Calculations on In3Ga2PSb4 (space group R3m) with DFT (PBEsol) yield a bulk modulus of 48 GPa.
With MACE-MPA-0 (machine-learned potential), we obtain for CaLu2O4 (space group Cmcm) a bulk modulus of 132 GPa.
Calculations on Al4Cu2NiPt (space group P4/mmm, #123) with HSE06 hybrid DFT yield a bulk modulus of 156 GPa.
With PET-OMat-S (machine-learned potential), we obtain for Y3SnTe2 (space group Immm) a bulk modulus of 57 GPa.
With r2SCAN meta-GGA, we obtain for As2Ni2Yb (space group Fmmm, #69) a bulk modulus of 108 GPa.
With PET-OMat-S (machine-learned potential), we obtain for MnP2Ti6 (space group P-62m, #189) a bulk modulus of 147 GPa.
Calculations on AgAuBa4N2Rh2 (space group I4/mmm, #139) with DFT (PBEsol) yield a bulk modulus of 66 GPa.
Calculations on CoNiPt4 (space group P4/mmm, #123) with r2SCAN meta-GGA yield a bulk modulus of 242 GPa.
Calculations on ordered In0.8Ga0.2As0.6Sb0.4 (space group R3m, #160) with DFT (PBEsol) yield a bulk modulus of 50 GPa.
Calculations on Co3Cu3Ti2 (space group Fmmm, #69) with EAM (force field) (remark: doubtful: it relaxed to a cell whose proportions differ from the given one's by over 8%) yield a bulk modulus of 120 GPa.
With MACE-MPA-0 (machine-learned potential), we obtain for Ag3Al4Co4CuNi4 (space group Immm, #71) a bulk modulus of 154 GPa.
With PET-OMat-S (machine-learned potential), we obtain for Ta3Nb2VC6 (space group C2/m) a bulk modulus of 295 GPa.
With EAM (force field), we obtain for Co3CuPt4 (space group P4/mmm, #123) a bulk modulus of 225 GPa.
Calculations on Mg3CdSc6Ag2 (space group I4mm) with DFT (PBEsol) yield a bulk modulus of 64 GPa.
With MACE-MPA-0 (machine-learned potential), we obtain for CuMg4Pt5 (space group P4/mmm, #123) a bulk modulus of 128 GPa.
Calculations on ordered Sc3Sn0.5Ge0.5S2 (space group C2/m, #12) with PET-OMat-S (machine-learned potential) yield a bulk modulus of 85 GPa.
Calculations on Al4CuNi2Pt (space group P4mm, #99) with MACE-MPA-0 (machine-learned potential) yield a bulk modulus of 168 GPa.
With DFT (PBEsol), we obtain for Ca8In2Pt (space group C2/m, #12) a bulk modulus of 30 GPa.
Calculations on N2SiTi4 (space group Cmcm, #63) with PET-OMAD-S (machine-learned potential) yield a bulk modulus of 190 GPa.
With SevenNet-l3i5+D3(BJ) (machine-learned potential), we obtain for Ga2In5PSb6 (space group R3m, #160) a bulk modulus of 39 GPa.
With PET-OMAD-S (machine-learned potential), we obtain for Cu6GeIn2Y6 (space group C2/m, #12) a bulk modulus of 74 GPa.
With rVV10, we obtain for Ag2Br6Ru (space group R-3, #148) a bulk modulus of 27 GPa.
With MACE-MPA-0+D3(BJ) (machine-learned potential), we obtain for Cs5CuSb2 (space group R-3m, #166) a bulk modulus of 15 GPa.
With MACE-MPA-0 (machine-learned potential), we obtain for ordered TiTa0.5Nb0.5N2 (space group I4/mmm, #139) a bulk modulus of 274 GPa.